Compound, Symmetry, Case, Theory, Substitution energy [eV]
monoclinic Ni3 Y1, No. 12, "lutetium incorporated on the yttrium sublattice (LuY) (16-fold site), 1 out of 9", GGA-PBEsol, -0.21